Calculated properties

fluorinated m-HfO₂(-111) (18.3 F/nm²) with adsorbed Cr(CO)₆, adsorbed as the whole molecule, 0.76 per square nanometre by r2SCAN+rVV10 (remark: the surface is metastable, as it has a lower form; a bond of the surface opens) -> surface distortion energy 0.32 eV, deformation energy of the adsorbate 0.07 eV, adsorbate-slab interaction energy, excluding deformation energies -1.07 eV, nonlocal dispersion component of E_ads -0.45 eV
NbCl₅ adsorbate on NH₂/NH-terminated β-Si₃N₄(0001) (6.0 NH₂ nm⁻², 6.0 NH nm⁻²), adsorbed as the whole molecule, 0.67 per square nanometre by r2SCAN+rVV10 -> surface distortion energy 0.48 eV, deformation energy of the adsorbate 0.63 eV, adsorbate-slab interaction energy, excluding deformation energies -2.56 eV, nonlocal dispersion component of E_ads -0.49 eV, zero-point vibrational energy difference upon adsorption 0.02 eV, highest harmonic wavenumber of the adsorbate 391 cm^-1
SiH2(NHtBu)2 adsorbed on Ru(0001), with a full layer of H in fcc hollows, adsorbed as the whole molecule, 0.63 per square nanometre by r2SCAN+rVV10 (remark: at best metastable, as a reacted form is lower in r2SCAN+rVV10) -> surface distortion energy 1.75 eV, deformation energy of the adsorbate 1.57 eV, adsorbate-slab interaction energy, excluding deformation energies -4.25 eV, nonlocal dispersion component of E_ads -0.89 eV
Hf(MeCp)2Me(OMe) adsorbed on amorphous SiO2 with 4.1 OH per nm², adsorbed as the whole molecule, 0.69 per square nanometre by r2SCAN+rVV10 (remark: one small patch, and a learned potential made the glass; the surface is metastable, as it has a lower form) -> surface distortion energy 0.45 eV, deformation energy of the adsorbate 0.12 eV, adsorbate-slab interaction energy, excluding deformation energies -2.07 eV, nonlocal dispersion component of E_ads -0.79 eV
MoF₆ on the TiN(111) surface with a full monolayer of O substituting for the next N layer, adsorbed as the whole molecule, 1.08 per square nanometre by r2SCAN+rVV10 (remark: an idealized termination; a bond of the surface opens) -> surface distortion energy 2.78 eV, deformation energy of the adsorbate 1.57 eV, adsorbate-slab interaction energy, excluding deformation energies -6.00 eV, nonlocal dispersion component of E_ads -0.20 eV
atomic Cl adsorbed on Ir(111), with a quarter layer of O in fcc hollows (2×2), coverage 0.98 per nm² by r2SCAN+rVV10 -> surface distortion energy 0.06 eV, adsorbate-slab interaction energy, excluding deformation energies -3.13 eV, nonlocal dispersion component of E_ads -0.20 eV, zero-point vibrational energy difference upon adsorption 0.03 eV, highest harmonic wavenumber of the adsorbate 335 cm^-1
BF₃ on the bare (110) surface of rutile TiO₂, adsorbed as the whole molecule, 0.87 per square nanometre by r2SCAN+rVV10 (remark: at best metastable, as a reacted form is lower in r2SCAN+rVV10) -> surface distortion energy 0.82 eV, deformation energy of the adsorbate 1.92 eV, adsorbate-slab interaction energy, excluding deformation energies -3.89 eV, nonlocal dispersion component of E_ads -0.30 eV, zero-point vibrational energy difference upon adsorption 0.04 eV, highest harmonic wavenumber of the adsorbate 1310 cm^-1
GaEt3 adsorbed on Mo(110), with half a layer of O in threefold hollows (2×1), adsorbed as the whole molecule, 0.89 per square nanometre by r2SCAN+rVV10 (remark: at best metastable, as a reacted form is lower in r2SCAN+rVV10) -> surface distortion energy 0.06 eV, deformation energy of the adsorbate 0.23 eV, adsorbate-slab interaction energy, excluding deformation energies -1.59 eV, nonlocal dispersion component of E_ads -0.76 eV
SiH2(NEt2)2 adsorbed on Si(100)-(2×1), with one H on each dimer atom, coverage 0.42 per nm², intact by r2SCAN+rVV10 -> surface distortion energy 0.02 eV, deformation energy of the adsorbate 0.02 eV, adsorbate-slab interaction energy, excluding deformation energies -0.61 eV, nonlocal dispersion component of E_ads -0.49 eV
O adatom on freestanding monolayer MoS₂, areal density of adsorbates: 0.72 nm⁻² by r2SCAN+rVV10 -> surface distortion energy 0.07 eV, adsorbate-slab interaction energy, excluding deformation energies -3.47 eV, nonlocal dispersion component of E_ads -0.08 eV, zero-point vibrational energy difference upon adsorption 0.08 eV, highest harmonic wavenumber of the adsorbate 1161 cm^-1
SiCl4 adsorbed on Si0.5Ge0.5(100), with OH on each dimer's Si and H on its Ge, on alternate sides of the row, coverage 0.82 per nm², intact by r2SCAN+rVV10 (remark: one random arrangement of the alloy) -> surface distortion energy 0.01 eV, deformation energy of the adsorbate 0.00 eV, adsorbate-slab interaction energy, excluding deformation energies -0.37 eV, nonlocal dispersion component of E_ads -0.24 eV, zero-point vibrational energy difference upon adsorption 0.01 eV, highest harmonic wavenumber of the adsorbate 613 cm^-1
bis(1-dimethylamino-2-methyl-2-propoxo)tin adsorbed on bare Cu(111), adsorbed as the whole molecule, 0.67 per square nanometre by r2SCAN+rVV10 (remark: partly dissociated, with a bond stretched by over 18%) -> surface distortion energy 0.18 eV, deformation energy of the adsorbate 0.67 eV, adsorbate-slab interaction energy, excluding deformation energies -3.08 eV, nonlocal dispersion component of E_ads -1.22 eV
atomic N adsorbed on fluorinated β-Ga2O3(010), with 2.9 terminal F and 8.7 bridging F per nm², areal density of adsorbates: 0.73 nm⁻² by r2SCAN+rVV10 (remark: the surface is metastable, as it has a lower form; a bond of the surface opens) -> surface distortion energy 3.43 eV, adsorbate-slab interaction energy, excluding deformation energies -4.61 eV, nonlocal dispersion component of E_ads -0.08 eV, zero-point vibrational energy difference upon adsorption 0.11 eV, highest harmonic wavenumber of the adsorbate 1101 cm^-1
MeNH2 adsorbed on hydroxylated monoclinic ZrO2(-111), with 4.5 bridging OH per nm², adsorbed as the whole molecule, 0.75 per square nanometre by r2SCAN+rVV10 (remark: a bond of the surface opens) -> surface distortion energy 0.37 eV, deformation energy of the adsorbate 0.02 eV, adsorbate-slab interaction energy, excluding deformation energies -1.75 eV, nonlocal dispersion component of E_ads -0.18 eV
HF on wurtzite ZnO(0001) hydroxylated with 5.6 bridging OH per square nanometre, adsorbed as the whole molecule, 0.92 per square nanometre by r2SCAN+rVV10 (remark: the slab has an unscreened polarization field; at best metastable, as a reacted form is lower in r2SCAN+rVV10) -> surface distortion energy 0.14 eV, deformation energy of the adsorbate 0.11 eV, adsorbate-slab interaction energy, excluding deformation energies -0.82 eV, nonlocal dispersion component of E_ads -0.10 eV, zero-point vibrational energy difference upon adsorption 0.06 eV, highest harmonic wavenumber of the adsorbate 2748 cm^-1
amorphous Al₂O₃ bearing 7.2 OH per nm², with adsorbed AsH₃, adsorbed as the whole molecule, 0.90 per square nanometre by r2SCAN+rVV10 (remark: one small patch, and a learned potential made the glass; the surface is metastable, as it has a lower form) -> surface distortion energy 0.03 eV, deformation energy of the adsorbate 0.01 eV, adsorbate-slab interaction energy, excluding deformation energies -0.44 eV, nonlocal dispersion component of E_ads -0.15 eV, zero-point vibrational energy difference upon adsorption 0.05 eV, highest harmonic wavenumber of the adsorbate 2234 cm^-1
Hf(OiPr)4 adsorbed on bare Co(0001), adsorbed as the whole molecule, 0.68 per square nanometre by r2SCAN+rVV10 -> surface distortion energy 0.55 eV, deformation energy of the adsorbate 1.94 eV, adsorbate-slab interaction energy, excluding deformation energies -5.05 eV, nonlocal dispersion component of E_ads -1.41 eV